Computed values

Compound & Symmetry & Case & Theory & Remark & Result \\
\hline
Zr2TaWC4 & P2/m, No. 10 & neutral tantalum-on-tungsten antisite, 32 atoms/cell & hybrid DFT (HSE06) & - & DOS within ~0.4 eV of E_F 0.238 states/eV per atom \\
PdSeICl & P-1, No. 2 & two-dimensional (2D) nanosheet, 2L & rev-vdW-DF2 & doubtful: the cells may differ in a second way, such as a distortion that only some of them made, so their differences needn't come from the stated change & ionization energy 5.97 eV \\